r2SCAN+rVV10//rev-vdW-DF2 run on SiBr3Cl(ads) → SiBr3(ads) + Cl(ads) on Si-terminated NbSi2(10-12) (remark: the same calculation in rev-vdW-DF2 missed its lab check; the path may rise further; only an estimate, as no saddle converged) finished: activation barrier from the adsorbed reactant = 0.41 eV, energy of the transition state relative to the gas-phase reactant = -0.10 eV
r2SCAN+rVV10 run on one CO molecule on free-standing graphene with a single-ring six-atom vacancy cluster edged by 6 C-H groups (one H per rim carbon) finished: zero-point correction to the energy relative to the free gas (at the transition state for passing through) = 0.050 eV
DFT-HSE06 run on m-HfO2, Nb-on-Hf substitution (remark: this method missed its lab check on levels) finished: zero phonon line (hole capture at charge 0) = 3.75 eV, relaxation energy (hole capture at charge 0) = 0.93 eV, mean phonon energy (hole capture at charge 0) = 80 meV, lower bound on the Huang Rhys factor (hole capture at charge 0) = 11.6, classical barrier to nonradiative capture (hole capture at charge 0) = 2.15 eV, emission peak if radiative (hole capture at charge 0) = 2.82 eV
a collision-limit estimate on r2SCAN-D4//PBE0-D3(BJ) run on gas-phase reaction ZrCl3(OSiMe3) → ZrCl3 + OSiMe3 (remark: not checked against measurements) finished: log10 of an upper bound on the high-pressure rate constant in s⁻¹ (200 °C) = -40.7, log10 of an upper bound on the high-pressure rate constant in s⁻¹ (300 °C) = -30.2, log10 of an upper bound on the high-pressure rate constant in s⁻¹ (400 °C) = -22.9
DFT-r2SCAN run on InGaZnO4 (R3m) with Se on 2.78% of the O sites (1.4×10²¹ cm⁻³), crystal with Ga and Zn in separate layers, periodic array of neutral dopants, site beside 1 Ga and 3 Zn, at the undoped r2SCAN lattice, site symmetry m, no spin-orbit coupling (remark: not checked against measurements; another form is close in energy, and other methods may prefer it) finished: dopant scattering potential for electrons (rms matrix element times cell volume, between states 0.73 Å⁻¹ apart and 1.51 eV from the band edge) = 15 eV Å³
r2SCAN + T-matrix and Boltzmann transport run on α-Al2O3 (R-3c), C on Al's site, charge +1, C relaxed off the site, no free-carrier scattering, averaged over directions (remark: this method missed its lab check on dopants that give free carriers; the defect's scattering is probably a little low) finished: threshold defect concentration (lowering the lattice thermal conductivity at 300 K by 10%) = 3.1e+19 cm⁻³, threshold defect concentration (lowering the lattice thermal conductivity at 300 K by 50%) = 5.2e+20 cm⁻³
optB88-vdW//rev-vdW-DF2 run on elementary step cyclo[CH(O)CHCH2CHCHCH]* → cyclo[CCH(O)CHCHCHCH2]* + H* on the Rh(211) surface (remark: not checked against measurements) finished: reaction energy (each species adsorbed separately) = -0.18 eV
B2GP-PLYP-D3(BJ)//ωB97X-D3(BJ) run on electron-impact dissociative attachment of CClI gas forming CI and Cl⁻ (remark: not checked against measurements) finished: thermochemical threshold energy at 0 K = -0.19 eV